reaction OsH4(g) → OsH3(g) + H(g)
functional: CCSD(T)//ωB97X-D3(BJ)
remark: not checked against measurements
BDE(0 K): 2.98 eV

dissociative electron attachment to gas-phase RhClBr2 yielding RhClBr⁻ + Br
functional: B2GP-PLYP-D3(BJ)//ωB97X-D3(BJ)
remark: not checked against measurements; a ground state's spin is unsure
thermodynamic energy threshold E_thr at 0 K: -1.50 eV

gas-phase reaction MoCpMe(CO)3 + SiH4 → MoCpH(CO)3 + SiH3Me
functional: transition-state theory on CCSD(T)//PBE0-D3(BJ)
remark: not checked against measurements; oxidative addition wasn't searched
log10 of the pseudo-first-order rate coefficient (s⁻¹) at 200 °C under 100 Pa of the co-reactant: -20.2
log10 of the pseudo-first-order rate coefficient (s⁻¹) at 300 °C under 100 Pa of the co-reactant: -16.3
log10 of the pseudo-first-order rate coefficient (s⁻¹) at 400 °C under 100 Pa of the co-reactant: -13.5

otherwise H-covered Ge(110), reaction H2O(g) → OH* + H* (dissociative adsorption) at two bonded surface atoms (bare Ge and bare Ge), 1.36 nm² cell
functional: HSE06-D3(BJ)//r2SCAN+rVV10
remark: not checked against measurements
reactant adsorption energy (negative if bound): -0.66 eV
reaction energy relative to the separated reactants: -1.34 eV

gaseous Ge(NMe2), name: (dimethylamido)germanium
functional: ωB97M-V without VV10//ωB97X-D3(BJ)
permanent electric dipole moment: 1.52 D

the reaction SiHCl3* → SiHCl2* + Cl* on Mo(321)
functional: r2SCAN+rVV10//rev-vdW-DF2
remark: not checked against measurements
reaction energy relative to isolated adsorbed species, without coadsorbate interactions: -3.91 eV

conversion of H2O2 and GeH3(OH) to H2O and GeH3(OOH) in an aqueous medium, undissociated solutes at 1 mol L⁻¹ in pure water, no explicit solvent molecules
functional: DLPNO-CCSD(T)/CBS//B3LYP-D4 plus ωB97M-V/SMD solvation
remark: checked against only a few measurements
ΔG of reaction (25 °C): 5.1 kJ mol⁻¹

Σ3 (11-1)/(-1-15)[1-10] asymmetric tilt grain boundary in fcc Rh
functional: DFT (r2SCAN)
shortest Rh–Rh interatomic distance: 2.49 Å